DFT results

| compound | system | method | remark | isotropic hyperfine constant a of yttrium-89 [MHz] | ⁸⁹Y dipolar hyperfine coupling constant T (A∥ = A_iso + 2T) [MHz] |
|---|---|---|---|---|---|
| bixbyite Y2O3 | N_O–V_Y complex, charge -1, spin 1/2, on the Y site with 6 O at a mean 2.28 Å, about C1 symmetry, nucleus: Y with 6 O at 2.24 to 2.33 Å, 5.0 Å from the atom with the most spin | r²SCAN on HSE06 geometries | this charge is never the stable one; the isotropic part lacks core polarization | -2.41 | -0.24 |